First-principles data

A random distribution of P on the Mo sublattice of Mo (Im-3m, No. 229) (3.0 defects per 100 lattice sites) was studied in GGA-PBEsol, where its electronic density of states at the Fermi energy, N(E_F) equals 0.59 states/(eV atom). the gas-phase dissociation SiH3F⁺ (in loosely held pieces) → SiH3 + F⁺ was studied in ωB97M-V//ωB97X-D3(BJ) (remark: not checked against measurements), where its dissociation energy (T = 0 K) equals 12.79 eV.